Simulation summary

Within ωB97M(2)//PBE0-D3(BJ), the gas-phase reaction AlBr3(PMe3) → AlBr3 + PMe3 (remark: this method missed its lab check) is found to have a bond dissociation enthalpy, ΔH_298 of 150.1 kJ/mol.
Within r2SCAN+rVV10, an inhibitor layer of 1-octanethiol (bound by OctSH → C8H17S* + ½ H2) on bare Ru(0001) surface (1.57 nm² periodic slab, molecular surface concentration 0.6 nm⁻²) is found to have a mean d_S-Ru at the adsorbate-surface interface of 2.30 Å, a mean Q_Bader of a molecule's largest adsorbed fragment of -0.32 e and a change in surface dipole moment per simulation cell from the uninhibited surface (positive when its positive end faces outward) of 0.88 e Å.